Computed values

| Formula | Symmetry | Case | Theory | Remark | Result |
|---|---|---|---|---|---|
| cubic calcium metasilicate perovskite | - | +1.5% biaxial strain parallel to (110) | rigid-ion Morse (force field) | - | frequency of the lowest Γ-point optical mode (negative values denote imaginary frequencies) 212.1 cm⁻¹ |
| ordered KBa₀.₅Sr₀.₅I₃ | R3, No. 146 | -0.5% biaxial strain parallel to (0001) | GGA-PBEsol | - | frequency of the lowest Γ-point optical mode (negative values denote imaginary frequencies) 24.18 cm⁻¹; direction-averaged optical dielectric constant 3.186; isotropically averaged refractive index n(λ → ∞) 1.785; signed birefringence (nε − nω) 0.001 |
| Ta5Cu | Cmmm | - | HISS | - | frequency of the lowest Γ-point optical mode (negative values denote imaginary frequencies) 77.99 cm⁻¹ |
| Ga₂Si₂S₃O₃ | P1, No. 1 | at the lattice parameters of Al₂Si₂S₃O₃ | GGA-PBEsol | - | frequency of the lowest Γ-point optical mode (negative values denote imaginary frequencies) 98.56 cm⁻¹; direction-averaged optical dielectric constant 6.361; isotropically averaged refractive index n(λ → ∞) 2.522 |
| CoFeMn₂Ba₂P₄ | C222, No. 21 | under an applied pressure of 9 GPa | GGA-PBEsol | - | frequency of the lowest Γ-point optical mode (negative values denote imaginary frequencies) 114.3 cm⁻¹ |
| WCo8 | I4/mmm | - | r²SCAN | doubtful | frequency of the lowest Γ-point optical mode (negative values denote imaginary frequencies) 133.1 cm⁻¹ |
| Sn₂SrTe₃ | P3̄m1, No. 164 | - | PET-OMat-S (machine-learned potential) | - | frequency of the lowest Γ-point optical mode (negative values denote imaginary frequencies) 33.46 cm⁻¹; κl,avg (300 K) 0.850 W/(m K); κL perpendicular to c at 300 K 0.894 W/(m K); c-axis lattice thermal conductivity at 300 K 0.760 W/(m K); direction-averaged lattice contribution to the thermal conductivity at 300 K with every element isotopically pure 0.852 W/(m K) |
| Mo₅Sc | Cmmm, No. 65 | - | PET-MAD-S 1.6 (machine-learned potential) | - | frequency of the lowest Γ-point optical mode (negative values denote imaginary frequencies) 154.3 cm⁻¹ |
| ordered MgS₀.₅Se₀.₂₅Te₀.₂₅ | Cm, No. 8 | - | GGA-PBEsol | - | frequency of the lowest Γ-point optical mode (negative values denote imaginary frequencies) 84.21 cm⁻¹ |
| Ru₄Sc₂BCSi₂ | Amm2, No. 38 | - | PET-OMat-S (machine-learned potential) | - | frequency of the lowest Γ-point optical mode (negative values denote imaginary frequencies) 75.72 cm⁻¹ |
| CdMgSe2 | Pmc21 | - | SG4 | - | frequency of the lowest Γ-point optical mode (negative values denote imaginary frequencies) 33.04 cm⁻¹ |
| B20 ruthenium monosilicide | - | under uniaxial strain of +3% in the [001] direction, other dimensions fixed | HSE | - | frequency of the lowest Γ-point optical mode (negative values denote imaginary frequencies) 173.0 cm⁻¹ |
| Sc₂N | R3̄m, No. 166 | - | PET-OMat-S (machine-learned potential) | - | frequency of the lowest Γ-point optical mode (negative values denote imaginary frequencies) 45.54 cm⁻¹ |
| zinc pyroarsenate (Zn₂As₂O₇) | C2/c, No. 15 | - | GGA-PBEsol | - | frequency of the lowest Γ-point optical mode (negative values denote imaginary frequencies) 73.76 cm⁻¹; direction-averaged optical dielectric constant 3.731; isotropically averaged refractive index n(λ → ∞) 1.931 |
| CdZn3W4O16 | P2 | - | GGA-PBEsol | - | frequency of the lowest Γ-point optical mode (negative values denote imaginary frequencies) 69.19 cm⁻¹; direction-averaged optical dielectric constant 5.328; isotropically averaged refractive index n(λ → ∞) 2.308 |
| Cu₂SbAsS₈ | C2, No. 5 | at the lattice parameters of Cu₂SbPS₈ | r2SCAN+D3(BJ) | - | frequency of the lowest Γ-point optical mode (negative values denote imaginary frequencies) 50.30 cm⁻¹ |
| ZnHgMgSe₃ | P3m1, No. 156 | - | PET-MAD-S 1.6 (machine-learned potential) | - | frequency of the lowest Γ-point optical mode (negative values denote imaginary frequencies) 31.73 cm⁻¹ |
| GaCdSbTe | R3m, No. 160 | - | SevenNet-0 (machine-learned potential) | - | frequency of the lowest Γ-point optical mode (negative values denote imaginary frequencies) 35.93 cm⁻¹ |
| 3R-gallium selenide | - | - | PET-OMAD-S+D3(BJ) (machine-learned potential) | - | frequency of the lowest Γ-point optical mode (negative values denote imaginary frequencies) 49.37 cm⁻¹ |
| ordered Rb₀.₅Li₀.₅Br | Immm, No. 71 | - | GGA-PBEsol | - | frequency of the lowest Γ-point optical mode (negative values denote imaginary frequencies) 21.58 cm⁻¹; direction-averaged optical dielectric constant 2.815; isotropically averaged refractive index n(λ → ∞) 1.678 |
| ordered GaP₀.₄As₀.₄Sb₀.₂ | R3m, No. 160 | - | r²SCAN | - | frequency of the lowest Γ-point optical mode (negative values denote imaginary frequencies) 41.70 cm⁻¹ |
| NiMnCo₄Fe₆ | C2/m, No. 12 | - | GGA-PBEsol | - | frequency of the lowest Γ-point optical mode (negative values denote imaginary frequencies) 76.50 cm⁻¹ |
| GaPtSi | P4/nmm, No. 129 | - | GGA-PBEsol | - | frequency of the lowest Γ-point optical mode (negative values denote imaginary frequencies) 93.48 cm⁻¹; 300 K lattice-scattering resistivity in the basal plane 14.79 μΩ·cm; e-ph resistivity at 300 K (I ∥ c) 19.47 μΩ·cm; λep 0.594; electronic mean free path ℓ at 300 K 8.082 nm |
| RbK2Br3 | P-3m1 | - | GGA-PBEsol | - | frequency of the lowest Γ-point optical mode (negative values denote imaginary frequencies) 50.75 cm⁻¹ |